r2SCAN+rVV10 gives C$_{20}$H$_{14}$Cl$_{2}$N$_{2}$ (space group No. 2) a closest C–H contact distance of 1.08 Å, a closest C–N contact distance of 1.32 Å, a C–C nearest-neighbor distance of 1.39 Å and a closest C–Cl contact distance of 1.74 Å. DFT-r2SCAN gives Pb$_{2}$ZrF$_{8}$ (space group No. 62) an n-type DOS effective mass of 6.4 m₀, a conduction-band effective DOS at 300 K of 4.1e+20 cm^-3, an energy of the next conduction band above the lowest one of 0.00 eV, an effective hole mass of 3.9 m₀, a density of states effective mass of holes of 11 m₀ and an effective density of states in the valence band at 300 K of 9.5e+20 cm^-3. DFT-r2SCAN predicts that Ta$_{5}$Mn$_{4}$Rh (space group No. 123) has a mean Ta Bader volume of 14.4 Å3, a mean Mn Bader volume of 13.6 Å3 and a mean Rh Bader volume of 18.2 Å3. DFT-r2SCAN gives YMg$_{14}$Sn (space group No. 38) a number of electrons in occupied 4d states per Y atom of 3.0, an occupied Y 4d band centre relative to E$_{F}$ of -1.48 eV, a number of electrons in occupied 5s states per Sn atom of 1.7, an occupied Sn 5s band centre relative to E$_{F}$ of -7.59 eV, a number of electrons in occupied 5p states per Sn atom of 3.9 and an occupied Sn 5p band centre relative to E$_{F}$ of -2.76 eV.